First-principles data

When ordered Na$_2$AlTa$_{0.75}$Nb$_{0.25}$O$_5$ in P2$_1$/m is calculated with at 0 K, the Pockels tensor, the max. clamped EO coefficient r$_{ij}$ is 0.00 pm/V, the maximum clamped EO figure of merit n³r/ε$_r$ (ε$_r$ in the field direction) is 0.00 pm/V and the clamped n³r along the optimal direction is 0.0 pm/V.
We ran at 0 K, the Pockels tensor on beta-sodium trioxovanadate(V) and found that its max. clamped EO coefficient r$_{ij}$ is 0.00 pm/V, its best-direction ratio of clamped n³r to the dielectric constant along the field is 0.00 pm/V and its highest clamped EO figure of merit n³r is 0.00 pm/V.
When LaAlN$_2$ in I$\bar{4}$2d is calculated with at 0 K, r2SCAN, the max. clamped EO coefficient r$_{ij}$ is 5.35 pm/V, the maximum clamped EO figure of merit n³r/ε$_r$ (ε$_r$ in the field direction) is 4.12 pm/V and the clamped n³r along the optimal direction is 97.7 pm/V.